We ran r²SCAN on rhombohedral InGa$_4$As$_2$P$_3$ in R3m, #160 and found that its calculated band-gap energy is 1.15 eV.

We ran TASK on orthorhombic calcium lanthanum aluminum silicide (CaLaAlSi) in Amm2, #38 and found that its calculated band-gap energy is 0.00 eV.

When tetragonal Ba$_2$GeO$_4$ in I4/mmm, #139 (cell parameters taken from Ba$_2$SnO$_4$) is calculated with SOGGA11-X, the calculated band-gap energy is 5.62 eV.

We ran B3PW91 on monoclinic sodium lanthanum bismuth selenide (Na$_2$LaBiSe$_4$) in P2/m, #10 and found that its calculated band-gap energy is 2.55 eV.

We ran HSE on orthorhombic Ti-Nb-Ru compound TiNbRu$_2$ in Cmcm, #63 and found that its calculated band-gap energy is 0.00 eV.

When In4AlAs4Sb in R3m (+1.5% shear strain between [1-100] and [11-20]) is calculated with evGW0@r2SCAN (remark: doubtful: the result may have an error that comes from the set-up or the analysis), the calculated band-gap energy is 0.53 eV.

When rhombohedral Sr$_2$MgN$_6$C$_6$O$_6$ in R$\bar{3}$, #148 is calculated with RS-DDH, the calculated band-gap energy is 7.04 eV.

We ran HSE12+SOC on orthorhombic Ti-Hf-Nb-In compound Ti$_6$HfNb$_2$In$_3$ in Cmmm, #65 and found that its calculated band-gap energy is 0.00 eV.